DFT results

Crystal & System & Theory & Remark & C_Q (e²qQ/h) of ²H [MHz] & Electric field gradient asymmetry parameter \\
\hline
amorphous InGaZnO4 of low density (4.75 g/cm³) & H atom (of a hydroxyl; nearest O at 0.980 and 1.85 Å; its O has Zn at 2.03 Å (which has 4 O), Zn at 2.09 Å (4 O), In at 2.15 Å (5 O)) at interstitial H (charge +1; as a hydroxyl; nearest metals Zn at 2.4 Å, In at 2.5 Å, Zn at 2.8 Å, Zn at 2.9 Å and Ga at 3.2 Å) & r2SCAN meta-GGA & such values missed their lab check, which had only other elements; a learned potential made the glass; includes a lasting rearrangement of the glass & 0.250 & 0.06 \\